Computed values

Calculations on an O atom (bonded to 3 In and 1 Ga; 3.00 Å from the defect) at an O vacancy (charge 0; the missing O was bonded to 2 In and 1 Ga; nearest metals In at 1.5 Å, In at 1.8 Å, Ga at 2.2 Å, In at 3.6 Å and Ga at 3.7 Å) in amorphous oxide with a metal composition of In:Ga:Zn = 3:2:1 with LAK on r2SCAN geometries (remark: such values missed their lab check; a learned potential made the glass; the structure isn't a minimum in HSE06) yield a quadrupole coupling C_Q of ¹⁷O of -3.02 MHz. With HSE06 on r2SCAN geometries, we obtain for an O atom (of a hydroxyl; neighbours Ga at 1.85 Å (which has 4 O), In at 2.12 Å (6 O); H at 1.019 Å; 1.02 Å from the defect) at interstitial H (charge +1; as a hydroxyl; nearest metals Ga at 2.4 Å, Ga at 2.5 Å, In at 2.5 Å, Ga at 2.7 Å and Ga at 3.3 Å) in amorphous oxide of In and Ga in the atomic ratio 1:5 (remark: such values missed their lab check; a learned potential made the glass) a quadrupole coupling C_Q of ¹⁷O of 6.50 MHz and a field-gradient asymmetry η of 0.29.